DFT-PBEsol gives Pd5NiGeSi2 (Amm2, no. 38) a bulk modulus of 191 GPa.
DFT (r2SCAN) predicts that NbMo (Fd-3m, no. 227) has a bulk modulus of 227 GPa.